Computed values

ZrIrSn (P-62c, #190), cell and coordinates from the r²SCAN meta-GGA by r2SCAN + spin-orbit coupling => average carrier speed at the Fermi level 2.35 ×10⁵ m/s
Y2Ni12P7 (P-6), r2SCAN structure by LAK => average carrier speed at the Fermi level 2.18 ×10⁵ m/s
Rh2Si (Pnma), r2SCAN structure, axes b < a < c by HSE => average carrier speed at the Fermi level 3.56 ×10⁵ m/s
B19 Mg0.5Cd0.5, DFT-r2SCAN optimised structure, b_0 < a_0 < c_0 by HSE => average carrier speed at the Fermi level 12.9 ×10⁵ m/s
Ca3Ag2Al7 (R-3m, #166), cell and coordinates from the r²SCAN meta-GGA by GGA-PBEsol => average carrier speed at the Fermi level 6.93 ×10⁵ m/s
LaRh3B2 (P6/mmm, #191), cell and coordinates from the r²SCAN meta-GGA by LAK => average carrier speed at the Fermi level 5.67 ×10⁵ m/s
LaIr3 (R-3m, #166), cell and coordinates from the r²SCAN meta-GGA by LAK => average carrier speed at the Fermi level 2.90 ×10⁵ m/s
Ir6Sn5B2 (P-62m, #189), cell and coordinates from the r²SCAN meta-GGA by r2SCAN + spin-orbit coupling => average carrier speed at the Fermi level 5.51 ×10⁵ m/s